Computed values

Task: estimate the PBE result for NaNb2H7 (Cmcm, No. 63).
Answer: heat of formation -0.19 eV/atom

Task: estimate the r2SCAN result for UTaCN (Pnma, No. 62).
Answer: maximum local magnetic moment 1.27 μ_B, magnetization 0.00 T, magnitude of the spin polarisation P at the Fermi energy 0.0 % and lowest energy among non-FM spin configurations, referenced to FM -6 meV per magnetic atom

Task: estimate the r2SCAN+rVV10 result for Cs5AuP2 (P63/mmc, No. 194).
Answer: total magnetic moment per atom 0.00 μ_B/atom

Q: What does r2SCAN give for K2BaTe2 (P-3m1)?
A: The crystallographic density Dx is 3.56 g/cm³, the E_compound − E_competing phases is 47 meV/atom and the cohesive energy (E_coh) is 3.19 eV/atom.

Q: What does PBE give for Cs4NiAu3O (Cm, No. 8)?
A: The crystallographic density Dx is 5.74 g/cm³, the E_compound − E_competing phases is 129 meV/atom, the cohesive energy (E_coh) is 2.61 eV/atom and the N(EF) is 0.33 per eV per atom.

Q: What does r2SCAN+rVV10 give for NiPoI6 (R3, No. 146)?
A: The heat of formation is -0.26 eV/atom.

Task: estimate the HSE06 result for MgThF6 (R-3, No. 148).
Answer: theoretical Eg^dir 9.62 eV

Task: estimate the r2SCAN result for RbNaSi2H6 (Cm, No. 8).
Answer: bulk modulus 11 GPa